Simulation summary

We ran DFT-r2SCAN on K2HF (space group R-3m) and found that its average electron effective mass is 0.59 m₀.
When CdIBr2 (space group No. 2) is calculated with r2SCAN+rVV10, the average electron effective mass is 0.87 m₀.
When Li2AgRuCl8 (space group No. 10) is calculated with DFT-r2SCAN, the average electron effective mass is 4.00 m₀.
We ran r2SCAN+U on Fr3CaMn2F9 (space group No. 164) and found that its average electron effective mass is 0.41 m₀.
When YCuSnTeSe2 (space group No. 63) is calculated with r2SCAN+rVV10, the average electron effective mass is 0.44 m₀.
We ran r2SCAN+rVV10 on KInPu2Cl8 (space group No. 10) and found that its average electron effective mass is 15.00 m₀.
When Lu3Mg2VS8 (space group No. 166) is calculated with DFT-r2SCAN, the average electron effective mass is 2.90 m₀.
We ran r2SCAN+U on CaV(CO3)2 (space group No. 148) and found that its average electron effective mass is 2.50 m₀.
When K2NiMo2O8 (space group No. 64) is calculated with r2SCAN+U, the average electron effective mass is 7.10 m₀.
When Na3BaSr2As2P (space group No. 38) is calculated with r2SCAN+rVV10, the average electron effective mass is 0.43 m₀.
When BiGeSbO6 (space group No. 163) is calculated with DFT-r2SCAN, the average electron effective mass is 0.44 m₀.
We ran r2SCAN+rVV10 on K2TaCl6 (space group No. 139) and found that its average electron effective mass is 1.60 m₀.